{"formula": "La2Ag3AuAl4", "sg": "P-4m2, #115", "xc": "r²SCAN", "resistivity–mean free path product along the worst axis [×10⁻¹⁶ Ω m²]": 20.3}
{"formula": "NiSc2SnO6", "sg": "R3, #146", "xc": "r2SCAN+U", "magnetic moment per atom [Bohr magnetons per atom]": 0.0}
{"formula": "BiNiO3", "sg": "R3, #146", "xc": "r2SCAN+U", "D(EF) with spin-orbit interaction [per eV per atom]": 0.16}
{"formula": "Ac5Sn2O12", "sg": "C2/m, #12", "xc": "r²SCAN", "N(EF) [per eV per atom]": 0.54}
{"formula": "LaGdO2", "sg": "R-3m, #166", "xc": "HSE", "theoretical VBM–CBM gap [eV]": 0.0}
{"formula": "Na2U2O5F2", "sg": "I4/mmm, #139", "xc": "r2SCAN+U", "mean Bader effective charge QB of Na [e]": 0.90, "mean Bader effective charge QB of U [e]": 2.92, "mean Bader effective charge QB of O [e]": -1.21, "mean Bader effective charge QB of F [e]": -0.79}
{"formula": "ScBr2Cl", "sg": "C2/m", "xc": "r2SCAN+rVV10", "mean Bader effective charge QB of Sc [e]": 1.95, "mean Bader effective charge QB of Br [e]": -0.63, "mean Bader effective charge QB of Cl [e]": -0.68}
{"formula": "Rb3TaF7", "sg": "Cm, #8", "xc": "r²SCAN", "theoretical smallest valence-to-conduction band separation at the same k-point [eV]": 0.76, "theoretical band gap including spin-orbit coupling [eV]": 0.74}